PBEsol+DMFT gives MoHfCN [P31m, No. 157] a largest local d moment surviving at long times in the paramagnet of 0.202 Bohr magnetons and a largest instantaneous d-shell moment m_inst of 1.752 Bohr magnetons.
PBEsol+DMFT predicts that CrRh6Ga [P4/mmm] has a largest local d moment surviving at long times in the paramagnet of 1.113 Bohr magnetons and a largest instantaneous d-shell moment m_inst of 2.394 Bohr magnetons.
PBEsol+DMFT gives a (100) surface slab of BiCuO3 (about 10 Å thick (on the ordered crystal's own axes), with P for the outermost Bi) a largest local d moment surviving at long times in the paramagnet of 0.792 Bohr magnetons and a largest instantaneous d-shell moment m_inst of 0.930 Bohr magnetons.
PBEsol+DMFT predicts that Al2Co2Ir2MnTi [P-4m2, No. 115] has a largest local d moment surviving at long times in the paramagnet of 3.526 Bohr magnetons and a largest instantaneous d-shell moment m_inst of 3.693 Bohr magnetons.
PBEsol+DMFT predicts that NaCrSe2 [R3m] has a largest local d moment surviving at long times in the paramagnet of 3.236 Bohr magnetons and a largest instantaneous d-shell moment m_inst of 3.431 Bohr magnetons.
PBEsol+DMFT predicts that Mo2InGaO8 [Imm2] has a largest local d moment surviving at long times in the paramagnet of 1.377 Bohr magnetons and a largest instantaneous d-shell moment m_inst of 1.962 Bohr magnetons.
PBEsol+DMFT gives a vanadium dopant on a Zn site (site 2 of 2) in 4H-ZnS (1 in 16) a largest local d moment surviving at long times in the paramagnet of 2.855 Bohr magnetons and a largest instantaneous d-shell moment m_inst of 2.968 Bohr magnetons.
PBEsol+DMFT predicts that CrAlZr6O2 [Amm2, No. 38] has a largest local d moment surviving at long times in the paramagnet of 0.738 Bohr magnetons, a largest instantaneous d-shell moment m_inst of 2.254 Bohr magnetons and a m*/m_band of 1.175.
PBEsol+DMFT gives W3Ti [Fm-3m, No. 225] a largest local d moment surviving at long times in the paramagnet of 0.099 Bohr magnetons, a largest instantaneous d-shell moment m_inst of 1.587 Bohr magnetons and a m*/m_band of 1.046.
PBEsol+DMFT gives an In dopant on a Mn site (In_Mn) in MnSrBaO4 [I4mm, No. 107] (1 in 4) a largest local d moment surviving at long times in the paramagnet of 2.907 Bohr magnetons and a largest instantaneous d-shell moment m_inst of 3.136 Bohr magnetons.
PBEsol+DMFT predicts that TiMnRhSn [F-43m] has a largest local d moment surviving at long times in the paramagnet of 0.393 Bohr magnetons and a largest instantaneous d-shell moment m_inst of 1.931 Bohr magnetons.
PBEsol+DMFT predicts that RuSrO3 [Imma, No. 74] has a largest local d moment surviving at long times in the paramagnet of 1.204 Bohr magnetons, a largest instantaneous d-shell moment m_inst of 1.851 Bohr magnetons and a m*/m_band of 2.526.
PBEsol+DMFT gives Hf2V2C3N [C2/m] a largest local d moment surviving at long times in the paramagnet of 0.162 Bohr magnetons, a largest instantaneous d-shell moment m_inst of 1.760 Bohr magnetons and a m*/m_band of 1.242.
PBEsol+DMFT predicts that an As dopant on a S site (As_S) in Mn2GeS4 [I41/amd, No. 141] (1 in 16) has a largest local d moment surviving at long times in the paramagnet of 2.837 Bohr magnetons and a largest instantaneous d-shell moment m_inst of 3.162 Bohr magnetons.
PBEsol+DMFT predicts that Mn2BaPAs [I4mm, No. 107] has a largest local d moment surviving at long times in the paramagnet of 2.462 Bohr magnetons and a largest instantaneous d-shell moment m_inst of 2.955 Bohr magnetons.
PBEsol+DMFT gives a neutral Se-on-Te antisite defect (Se_Te) (site 7 of 7) in V3WSeTe7 [R3m, No. 160] (36-atom cell) a largest local d moment surviving at long times in the paramagnet of 0.795 Bohr magnetons and a largest instantaneous d-shell moment m_inst of 1.998 Bohr magnetons.
PBEsol+DMFT gives a S dopant on a Se site (S_Se) in MnY2Se4 [I41/amd, No. 141] (1 in 16) a largest local d moment surviving at long times in the paramagnet of 4.833 Bohr magnetons and a largest instantaneous d-shell moment m_inst of 4.850 Bohr magnetons.
PBEsol+DMFT predicts that N substituting for S (4-fold site) in V3S4 [P63/m] (1 in 16) has a largest local d moment surviving at long times in the paramagnet of 0.425 Bohr magnetons and a largest instantaneous d-shell moment m_inst of 1.879 Bohr magnetons.
PBEsol+DMFT gives the AlCoRh2(11-20) surface [P3m1, No. 156] (5.4 Å film) a largest local d moment surviving at long times in the paramagnet of 1.284 Bohr magnetons, a largest instantaneous d-shell moment m_inst of 1.746 Bohr magnetons and a m*/m_band of 2.342.
PBEsol+DMFT gives an Al dopant on a B site (Al_B) in MnB2TiO6 [R-3, No. 148] (25% Al) a largest local d moment surviving at long times in the paramagnet of 4.868 Bohr magnetons and a largest instantaneous d-shell moment m_inst of 4.882 Bohr magnetons.
PBEsol+DMFT gives the AgAu2Mn(100) surface [I-4m2, No. 119] (6.0 Å film) a largest local d moment surviving at long times in the paramagnet of 4.034 Bohr magnetons and a largest instantaneous d-shell moment m_inst of 4.084 Bohr magnetons.
PBEsol+DMFT predicts that C substituting for O in zircon-type ScVO4 [I41/amd] (1 in 24) has a largest local d moment surviving at long times in the paramagnet of 0.355 Bohr magnetons and a largest instantaneous d-shell moment m_inst of 1.547 Bohr magnetons.
PBEsol+DMFT predicts that CoMg15 [P-6m2, No. 187] has a largest local d moment surviving at long times in the paramagnet of 0.479 Bohr magnetons and a largest instantaneous d-shell moment m_inst of 1.319 Bohr magnetons.
PBEsol+DMFT gives V3TaN3 [C2/m, No. 12] a largest local d moment surviving at long times in the paramagnet of 0.415 Bohr magnetons, a largest instantaneous d-shell moment m_inst of 1.835 Bohr magnetons and a m*/m_band of 1.463.